DFT results

Within r²SCAN, Sr2Rh4GeBi3 (P-4m2) is found to have a field gradient Vzz (Sr) of -0.46 ×10²¹ V/m², a field gradient's asymmetry (Sr) of 0.13, a quadrupole coupling size (Sr) of 3.41 MHz, a highest NQR line (Sr) of 0.568 MHz, a field gradient Vzz (Ge) of -7.60 ×10²¹ V/m² and a field gradient's asymmetry (Ge) of 0.00.
Rb2HfTeO6 (Fm-3m) was studied in r²SCAN, where its mean Bader charge (Rb) equals 0.83 e, its mean Bader charge (Hf) equals 2.74 e, its mean Bader charge (Te) equals 3.45 e and its mean Bader charge (O) equals -1.31 e.
Mg2Ir5PtB2 (P4/mbm) was studied in r²SCAN, where its unscreened plasma energy of free electrons equals 4.05 eV, its least unscreened plasma energy over polarisations equals 2.81 eV, its lowest plasmon equals 16.99 eV, its plasmonic quality −ε1/ε2 at 633 nm equals 0.00, its sunlight absorbed by an opaque piece equals 42 % and its daylight through a 10 nm film equals 19 %.
Within r2SCAN + spin-orbit coupling, LiScCr2O8 (I-4m2) is found to have a valence spin splitting of 0.00 meV and a conduction spin splitting of 0.00 meV.
Pt5AlP (P4/mmm) was studied in r²SCAN, where its field gradient Vzz (Al) equals 0.08 ×10²¹ V/m², its field gradient's asymmetry (Al) equals 0.00, its quadrupole coupling size (Al) equals 0.297 MHz, its highest NQR line (Al) equals 0.089 MHz, its field gradient Vzz (P) equals 1.03 ×10²¹ V/m² and its field gradient's asymmetry (P) equals 0.00.
Within r2SCAN+rVV10, Pb2RuCl8 (C2/m) is found to have a nearest neighbours (Ru–Cl) of 2.27 Å and a nearest neighbours (Pb–Cl) of 2.75 Å.
Ca8Pt2Cu (Cm) was studied in r²SCAN, where its shear modulus equals 8.2 GPa, its Young's modulus equals 22.4 GPa, its Poisson ratio equals 0.37, its density equals 3.83 g/cm³, its hydrostatic bulk modulus equals 29.1 GPa and its universal anisotropy index equals 5.0.
Within r²SCAN, Sr2Pd4AgGa3 (P-4m2) is found to have an elastic constant (C11) of 106 GPa, an elastic constant (C12) of 62.6 GPa, an elastic constant (C13) of 84.2 GPa, an elastic constant (C33) of 112 GPa, an elastic constant (C44) of 25.3 GPa and an elastic constant (C66) of 9.9 GPa.
LiTlNpF6 (P-31c) was studied in r2SCAN shifted to the HSE06 gap, where its onset of direct absorption at 1 per μm equals 6.20 eV, its calculated onset above band gap equals 2.03 eV, its onset of direct absorption at 10 per μm equals 8.06 eV, its direct absorption at 589 nm equals 0.00 per μm and its efficiency of an ideal solar cell 0.5 μm thick by direct absorption equals 0.0 %.
CaCu5-type SrCu5 was studied in r²SCAN, where its mean Bader charge (Sr) equals 1.34 e and its mean Bader charge (Cu) equals -0.27 e.
NbIrPd (Cmcm) was studied in r²SCAN, where its electrons per atom (filled shells, Nb 4d) equals 4.1, its band centre from the Fermi level (filled shells, Nb 4d) equals -3.30 eV, its electrons per atom (filled shells, Ir 5d) equals 7.9, its band centre from the Fermi level (filled shells, Ir 5d) equals -3.33 eV, its electrons per atom (filled shells, Pd 4d) equals 9.2 and its band centre from the Fermi level (filled shells, Pd 4d) equals -3.47 eV.
EuFe2Br8 (C2/m) was studied in r2SCAN+U+rVV10, where its net moment equals 0.00 μB/atom.